{"formula": "Ba4CoS5", "sg": "P21/c", "xc": "DFT-r2SCAN", "net magnetic moment μ [μB/atom]": 0.00}
{"formula": "Cu3InO3", "sg": "P63/mmc", "xc": "DFT-r2SCAN", "net magnetic moment μ [μB/atom]": 0.00}